Sn₃Ni₇Pd₂ in No. 156 by PET-OMat-S (machine-learned potential) → average volume per atom 13.9 Å³ per atom